DFT results

transition-state theory on rev-vdW-DF2//r²SCAN+rVV10 (no better than guessing on published processes) run on TiN(111), with a full layer of O in the places of the next N, and H on one O in three versus amorphous SiO2 with 4.1 OH per nm², initial uptake of tricarbonyl(trimethylenemethane)ruthenium after the inhibitor trimethoxy(propyl)silane (100 Pa; a full layer wherever it stays), precursor at 10 Pa (remark: this method missed its lab check on sticking probabilities; first steps on ideal surfaces, not a film's selectivity; one patch of a glass that a learned potential made; the limits are for a further step that takes 1 s or no time; the reference surface relaxed to a lower form; the slab has a lower form; this approach missed its lab check on selectivity) finished: lower limit of log10 of the uptake rate on oxidised TiN over that on SiO2 (250 °C) = -6.4, lower limit of log10 of the uptake rate on oxidised TiN over that on SiO2 (350 °C) = -7.0, upper limit of log10 of the uptake rate on oxidised TiN over that on SiO2 (250 °C) = -4.0, upper limit of log10 of the uptake rate on oxidised TiN over that on SiO2 (350 °C) = -0.8